Calculated properties

Formula	Symmetry	System	Functional	Remark	Result
GaAlAs2	P-3m1	(11-20) surface, 9.4 Å film	PBEsol	doubtful: the cell's symmetry or starting geometry may have kept it from a lower structure	workfunction 5.20 eV
Zr5Ge4	No. 193	substitutional Nb impurity at the Zr site (8-fold site), substitution level 1/20	r2SCAN	-	D(E) averaged from about 0.4 eV below to about 0.4 eV above E_F 0.434 states/eV per atom
CaFeNiSi2	No. 119	-	HSE12s	-	D(E) averaged from about 0.4 eV below to about 0.4 eV above E_F 0.251 states/eV per atom
Cu2GeSTe2	Imm2	-	PBEsol	-	mean atomic volume 23.2 A^3/atom
FrK2H3	No. 164	(11-20) slab, slab thickness = 4.1 Å	HSE06	-	film thickness (nucleus to nucleus) 2.702 Å; shortest nearest-neighbor distance 2.584 Å
Zn3TeS2	No. 36	-	PET-OMAD-S (machine-learned potential)	-	bulk modulus 65 GPa
Cu3PS2Se2	Pmn21	Br substituting for Se (site 1 of 2), 1 in 8	r2SCAN	-	a-axis length 7.336 Å; unit cell dimension b 6.676 Å; unit-cell edge length c 6.215 Å; doped-site bond distance d_avg, averaged over the 4 nearest neighbours 2.598 Å; atomic volume change ΔΩ/Ω_0 1.698 %
VSnSe4	No. 12	-	rVV10	-	mean atomic volume 24.0 A^3/atom
CdHg3ZnTe5	Cm	neutral Te vacancy (site 2 of 5), 30-atom cell, from the pure elements	PBEsol	-	energy of formation 1.55 eV
RbUAuSe3	No. 63	(110) slab, slab thickness = 7.9 Å	r2SCAN	-	largest atomic spin magnetic moment 2.145 Bohr magnetons
HfZrO4	Pc	-	PBE0@PBE	-	theoretical direct band gap 6.967 eV
In2GaAl3As6	No. 156	neutral As self-interstitial, pure-element reservoirs, 36-atom supercell	r2SCAN	-	energy of formation 3.15 eV
W4Mn	No. 87	(100) slab, slab thickness = 3.4 Å	SevenNet-0 (machine-learned potential)	-	surface energy σ 3.30 J m-2
CrMo2WPt4Pd4	No. 25	-	MS1	doubtful: it includes the strain energy of another functional's geometry	E_mix (ref. MoWPt2Pd2 and CrMoPt2Pd2, both Pmm2) -41.93 meV atom⁻¹
ZrAgZn2	No. 225	-	r2SCAN	-	D(E) averaged from about 0.2 eV below to about 0.2 eV above E_F 0.425 states/eV per atom; avg. Fermi velocity v_F 5.438 10⁵ m/s
RhCo8	I4/mmm	-	SevenNet-0 (machine-learned potential)	-	shear modulus (VRH average) 59.02 GPa; E_Hill 160.7 GPa; elastic stiffness coefficient c11 294.9 GPa; elastic stiffness coefficient c12 123.3 GPa; elastic stiffness coefficient c13 169.3 GPa; elastic stiffness coefficient c33 229.2 GPa